DFT results

La$_{2}$C$_{2}$As$_{4}$ClF (Pm, monoclinic)
functional: DFT (r2SCAN)
electron effective mass m*: 0.53 mₑ

In2SeS (P-6m2), +2% biaxial strain in the (0001) plane
functional: r2SCAN+D4
electron effective mass m*: 0.13 mₑ

orthorhombic-I ZrO2 (Pbca), +1.5% shear strain between [010] and [001]
functional: DFT (PBEsol)
electron effective mass m*: 1.35 mₑ

lithium orthoarsenate (P$\bar{4}$3n, cubic), +3% biaxial strain parallel to (001), zero out-of-plane strain
functional: DFT (r2SCAN)
electron effective mass m*: 0.57 mₑ